Simulation summary

Within r²SCAN, Mg2TiB4 (space group R-3m) is found to have a volume per atom of 10.8 Å3/atom.

Within r²SCAN, W5B2C3 (space group P-6m2) is found to have a rigidity modulus of 207 GPa and a Young modulus of 520 GPa.